Simulation summary

| Crystal | Space group | Case | Theory | Computed band-gap energy [eV] | experiment |
|---|---|---|---|---|---|
| Li23Zr12N23 | P1 | - | HSE | 1.4 | - |
| Ba3Ca4H12BrCl | P-6 | - | HSE | 3.8 | - |
| Cu₂Pt₄NiCo₂ | P3̄m1 | - | r²SCAN | 0.0 | - |
| Pt₆LaCa₈ | R3̄ | - | r2SCAN+rVV10 | 0.0 | - |
| CrTlGeSeS₃ | R3̄ | - | HSE | 1.9 | - |
| Co₂₃BeO₂₄ | P1 | - | HSE | 2.3 | - |
| LaBiMg6O9 | P21/m | - | r²SCAN | 1.7 | - |
| Th₂CuYO₅Se | P4/nmm | - | DD-r2SCANH with spin-orbit coupling | 3.0 | - |
| Nb₁₆NiBa₇O₄₈ | P1 | - | r2SCANh | 3.3 | - |
| AlNiLiBr₆ | C2 | - | HSE | 3.7 | - |
| CuGeSiP₃ | Cm | - | HSE | 0.4 | - |
| Ti₆PdPb₁₇O₃₆ | Cm | - | r2SCAN+rVV10 | 0.7 | - |
| Pd₂Re | P3̄m1 | - | r2SCAN+rVV10 | 0.0 | - |
| MoTeO6 | P321 | - | r2SCAN+U | 1.9 | - |
| Zr₇PdSr₁₆O₃₂ | P2/m | ISPIN = 1 | r2SCAN0 | 4.3 | - |
| CdZnSn2O6 | Ibca | - | HSE | 2.2 | - |
| GaCo₂Ta₂Sb | Pmc2₁ | - | HSE | 0.0 | - |
| BiW2Se3SBr2Cl | P-1 | - | HSE | 1.6 | - |
| Sr₄Ba₂C₉ | C2/m | - | HSE | 0.9 | - |
| MgCu₂GeSe₄ | I4̄ | - | HSE | 1.3 | - |
| famatinite Cu₃SbS₄ | I4̄2m | - | HSE06+D3 | 0.9 | band gap 0.74 eV (famatinite, 298 K) |
| ThPd₂La₄Te₈ | I4̄ | - | G0W0 with spin-orbit coupling | 1.5 | - |
| AlTa₈Hf | C2/m | - | r²SCAN | 0.0 | - |
| InTaRu₂ | Fm3̄m | - | QSGW | 0.0 | - |
| Ba₂Sb₂O₇ | Imma | - | HSE | 2.9 | - |
| Ti₂Bi₂TlNaO₈ | P2₁ | - | HSE | 3.2 | - |
| Nb₂Sn₂O₇ | C2/m | - | HSE | 2.5 | Nb2Sn2O7 (pyrochlore, Fd-3m): band gap 2.4 eV |
| ZnNa₂H₂Te | Pnma | - | an optimally tuned hybrid with spin-orbit coupling | 3.7 | - |
| Y₂KAsTe₂ | P3̄m1 | - | HSE | 0.8 | - |
| Ba₉Na₁₄K₄O₁₈ | P3̄m1 | - | HSE | 3.8 | - |
| Mg₅Rb₆Br₂Cl₁₄ | I4mm | - | r2SCAN+rVV10 | 4.5 | - |
| Al₃O₅H | C2 | - | HSE | 7.8 | - |